Simulation summary

crystal & space group & system & functional & remark & result \\
\hline
amorphous SiO$_{2}$ surface model (OH coverage = 4.1 nm⁻²) & - & band of the symmetric C-H stretch of CH2 bonded to C and Si (one mode per cell) at the reacting site before the step O-H* + O-Si(nPr)Cl2* → (O)2Si(nPr)Cl* + HCl (earlier: Si(nPr)Cl3 binds at O-H and loses Cl as HCl), 1.5 nm² cell & r2SCAN+rVV10 & one small patch, and a learned potential made the glass & mean length of the stretching bonds 1.099 Å; Cartesian force constant between the bond's two atoms (along the bond) 28.8 eV/Å² \\
O vacancy near the SiO$_{2}$/4H-SiC(1$\bar{1}$00) interface & - & 0.4 Å into the amorphous SiO2 from interface 1, at a site bonded to 2 Si & hybrid DFT (HSE06) & one site in one model; its rebonding leaves an atom further out short of a bond; involves a charge that breaks a bond of the interface's own & net spin moment (charge state -1) 1 μB; shortest distance across the vacancy, Si-Si (charge state -1) 3.87 Å; largest Hirshfeld spin of one atom, on Si (charge state -1) 0.57 μB \\
Si(100) (2×1) surface with two H per dimer, one on each dimer atom & - & reaction Si-H* + VOCl3 → Si-VOCl2* + HCl (ligand exchange on a hydrogen-ended surface), 1.18 nm² cell & RPBE//r2SCAN+rVV10 & not checked against measurements & activation barrier (from the adsorbed state) 1.64 eV; transition-state energy (relative to the separated reactants) 1.95 eV; reverse barrier (from the adsorbed products) 0.11 eV \\
zircon-type HfSiO$_{4}$ & - & Ti$_{\mathrm{Hf}}$–B$_{\mathrm{Si}}$, charge 0, spin 1/2, about Cs symmetry, nucleus: B with 3 O at 1.40 Å, part of the defect, 2.27 Å from the atom with the most spin & DD-PBE0 on HSE06 geometries & a lower, rearranged state exists & isotropic ¹¹B hyperfine coupling a -0.29 MHz; axial ¹¹B hyperfine coupling b (A∥ = a + 2b) 1.62 MHz; quadrupole coupling eQVzz/h of ¹¹B 3.49 MHz; net spin on the atom (in its Voronoi cell) -0.003 electrons \\
amorphous In-Ga-Zn oxide (In:Ga:Zn = 1:4:1) & - & O atom (bonded to 1 In and 2 Ga; 3.06 Å from the defect) at interstitial H (charge -1; as a hydroxyl; nearest metals Ga at 2.3 Å, Ga at 2.4 Å, Ga at 2.6 Å, Ga at 2.7 Å and Ga at 2.8 Å) & DFT (r2SCAN) & not checked against measurements; a learned potential made the glass; metals trap two of the electrons, and in HSE06 such forms are almost never as stable as charge +1; includes a lasting rearrangement of the glass; without the cell's charged background, about 0.2 eV higher per unit of positive charge; with the core hole its sign may differ & initial-state O 1s binding-energy shift (relative to its element's mean in the defect-free film) 0.21 eV; initial-state O 1s binding-energy shift (relative to the same atom without the defect) -0.26 eV \\
amorphous indium gallium zinc oxide with an atomic ratio of In:Ga:Zn = 3:2:1 & - & O atom (bonded to 1 In, 1 Ga and 1 Zn at 1.83 to 2.15 Å) (the lower in coupling of 2 such), defect-free, quenched sample 7 & LAK on r2SCAN geometries & such values missed their lab check; a learned potential made the glass & quadrupole coupling C_Q of ¹⁷O 4.22 MHz \\
amorphous indium gallium zinc oxide with an atomic ratio of In:Ga:Zn = 2:1:3 & - & Zn atom (bonded to 4 O; 3.56 Å from the defect) at interstitial H (charge +1; as a hydroxyl; nearest metals Ga at 2.4 Å, Zn at 2.6 Å, Zn at 2.7 Å, In at 2.7 Å and Ga at 3.0 Å) & LAK on r2SCAN geometries & such values missed their lab check; a learned potential made the glass & quadrupole coupling C_Q of ⁶⁷Zn 21.7 MHz \\
In-Ga-O in the amorphous phase (In:Ga at. ratio 2:1) & - & Ga atom (bonded to 5 O; to 4 O without the defect; 2.42 Å from the defect) at interstitial H (charge -1; as a hydroxyl; nearest metals Ga at 2.4 Å, In at 2.7 Å, In at 2.8 Å, Ga at 2.8 Å and In at 3.0 Å) & LAK on r2SCAN geometries & such values missed their lab check; a learned potential made the glass; it may ionize in a larger cell; metals trap two of the electrons, and in HSE06 such forms are almost never as stable as charge +1; the sign means little, as η is near 1 & quadrupole coupling C_Q of ⁷¹Ga 19.5 MHz \\
magnesium and molybdenum co-doped zinc blende GaN, 25 at.% Mg and 8.33 at.% Mo on the cation sublattice & - & stress-free, one quasi-random Ga32Mg12Mo4N48 cell & r2SCAN+rVV10 & not checked against measurements & lattice constant a 4.564 Å \\
In-Zn-O in the amorphous phase (In:Zn at. ratio 1:5) & - & O atom (bonded to 4 Zn; 3.85 Å from the defect) at interstitial H (charge -1; as a hydroxyl; nearest metals Zn at 2.3 Å, Zn at 2.5 Å, Zn at 2.5 Å, Zn at 2.5 Å and In at 2.8 Å) & DFT (r2SCAN) & such values missed their lab check; a learned potential made the glass; it may ionize in a larger cell; metals trap two of the electrons, and in HSE06 such forms are almost never as stable as charge +1; includes a lasting rearrangement of the glass & quadrupole coupling C_Q of ¹⁷O -2.90 MHz; field-gradient asymmetry η 0.59 \\
4H-SiC & P63mc & Au on Si's site, 4H polytype, charge -1, spin 1, on the hexagonal site of Si, about Cs symmetry, nucleus: Si with 4 C at 1.82 to 1.89 Å, 3.16 Å from the atom with the most spin & DD-PBE0 on HSE06 geometries & the ground state is unsure & net spin on the atom (in its Voronoi cell) 0.003 electrons \\
HfZrO$_{4}$ & Pc & Ti$_{\mathrm{Hf}}$–La$_{\mathrm{Hf}}$, polar orthorhombic phase, Hf and Zr in alternate (001) planes, charge 0, spin 1/2, about C1 symmetry, nucleus: Zr with 7 O at 2.03 to 2.24 Å, 3.21 Å from the atom with the most spin & PBEsol on HSE06 geometries & hardly checked against measurements for such a metal; a lower, rearranged state exists; the isotropic part lacks core polarization & axial ⁹¹Zr hyperfine coupling b (A∥ = a + 2b) -0.36 MHz \\
vapor-phase ligand metathesis of MoOF$_{4}$ with SiCl$_{4}$ giving MoOClF$_{3}$ and SiCl$_{3}$F & - & - & transition-state theory with Eckart tunneling on ωB97M-V//ωB97X-D3(BJ) & not checked against measurements; part of the path wasn't followed, so the barrier may be higher & log10 of the rate constant in cm³ molecule⁻¹ s⁻¹ (100 °C, high-pressure limit) -25.0; log10 of the rate constant in cm³ molecule⁻¹ s⁻¹ (200 °C, high-pressure limit) -22.9; log10 of the rate constant in cm³ molecule⁻¹ s⁻¹ (300 °C, high-pressure limit) -21.4; log10 of the rate constant in cm³ molecule⁻¹ s⁻¹ (400 °C, high-pressure limit) -20.4 \\
solid Zr(C11H19O2)4 (C11H19O2 has SMILES CC(C)C(=O)C=C([O-])CC(C)(C)C) & - & molecular crystal, space group C2/c, 2 formula units per primitive cell, hypothetical packing copied from the Hf analogue & rev-vdW-DF2 & this method missed its lab check on differences between like compounds & change in zero-point energy on sublimation -2.9 kJ/mol \\
one S atom on free-standing monolayer h-BN with a four-atom hole (one B and its three neighbours) & - & - & r2SCAN+rVV10 & barely checked against measurements & binding energy (at its deepest site, against the free atom, positive if bound) 5.53 eV; energy relative to an adatom on the pristine sheet (at its deepest site) -4.79 eV \\
chlorine-terminated germanium (100) in the 2×1 reconstruction (one Cl at each end of every dimer) & - & recoil ejection of GeCl from the surface, kick 25° from the outward normal at a random open azimuth to the group GeCl as a whole, which has 3 Ge-Ge bonds to the surface and whose Ge lies 2.03 Å below the highest atom, 1.28 nm² cell at 0 K & r2SCAN molecular dynamics & not checked against measurements & outward kinetic energy left to the GeCl2 once it has escaped (estimated after a recoil of 6.356 eV) 0.27 eV; outward kinetic energy left to the GeCl2 once it has escaped (estimated after a recoil of 7.013 eV) 0.78 eV; outward kinetic energy left to the GeCl2 once it has escaped (estimated after a recoil of 7.781 eV) 1.09 eV \\
amorphous HfO2 with 6.7 OH per nm² & - & O atom (bonded to S, and to Hf of the surface) of intact adsorbed SOCl2, coverage 0.84 per nm² & PBEsol ΔSCF on r2SCAN+rVV10 geometries & its lab check passed, but had no case like this; one small patch, and a learned potential made the glass; at best metastable, as a reacted form is lower & core-level O 1s binding energy (from the vacuum level of the adsorbate-free surface, calibrated to one measured line) 537.42 eV; core-level O 1s binding-energy shift (relative to the substrate's own line) 2.91 eV \\
the reaction Rh(acac)3* → Rh(CH3C(O)CHC(CH2)O)(acac)2* + H* on Rh(211) precovered with 11.2 B per nm² & - & 1.78 nm² cell, acac: acetylacetonate & harmonic transition-state theory on r2SCAN+rVV10//rev-vdW-DF2 & the same calculation in rev-vdW-DF2 missed its lab check on clean surfaces' barriers; the slab's lower magnetic state isn't used; may be too fast, as any rise to the separated fragments isn't counted & log10 of the reaction probability per collision from the gas (300 °C) 0.0 \\
Ga_W in a-Ru$_{46}$W$_{28}$N$_{26}$ & - & mean over sites & RPBE on r2SCAN geometries & not checked against measurements; a learned potential made the glass; some hops end in hardly any well; only 2 sites gave a value; sites were chosen for an easy hop of the host's atom & barrier to hop into a neighbouring W vacancy 0.48 eV \\
organosilicate glass (SiCOH) with one methyl group to three Si (modelled as Si30C10O55H30) & - & reaction Si-O + CH3OH → Si-OCH3 + H-O of one molecule with one Si-O bond, at one 1.62 Å bond picked as typical, with the attacked Si bonded to 4 O, and the leaving O to 2 Si at an angle of 136° to the bond & rev-vdW-DF2 on r2SCAN+rVV10 geometries & the same calculation in r2SCAN+rVV10 missed its lab check on reaction energies; the glass is a bond-switching model & reaction energy (from the free gas and the empty glass, negative if favourable) 0.68 eV \\
short-circuited Al(111)/wurtzite AlN(0001)/Al(111) capacitor & - & 8 cation planes thick, fcc Al strained to fit the film, abrupt single-domain model, polarized from bottom to top, with one N vacancy in the layer of cation plane 6 from the bottom, one per 58 Å², neutral cell & PBEsol on r2SCAN+rVV10 geometries & not checked against measurements; an electrode reconstructed & vacancy formation energy (relative to N2 at 0 K, uncorrected) 5.18 eV \\
W & Im-3m & ordered alloy with Be on 1 of 16 W sites, neutral W15Be cell of symmetry Pm-3m, in tension along [100], other stresses relaxed & DFT (r2SCAN) & not checked against measurements; earlier instabilities weren't tested & ideal tensile strength (first peak of the true stress) 26.7 GPa; engineering tensile strain at the peak stress 12.5 %; change in the ideal tensile strength from the pure host's -17.3 % \\
gaseous Ga(OAc)2 & - & name: bis(acetato)gallium & G0W0@ωB97X-D3(BJ)//ωB97X-D3(BJ) & not checked against measurements & binding energy of occupied level 19 (counted from the highest, with levels of like energy grouped) 26.5 eV; binding energy of occupied level 20 (counted from the highest, with levels of like energy grouped) 30.5 eV; binding energy of occupied level 21 (counted from the highest, with levels of like energy grouped) 33.6 eV \\
*CH$_{3}$CH(CH$_{3}$)OH → *CH$_{3}$C(CH$_{3}$)OH + *H on Mo(110) predosed with oxygen to 10.7 atoms nm⁻² & - & 1.12 nm² cell & RPBE//rev-vdW-DF2 & the layer has a lower arrangement that the search missed; any barrier to entering the layer is left out & energy of the transition state relative to the gas-phase reactant 1.48 eV \\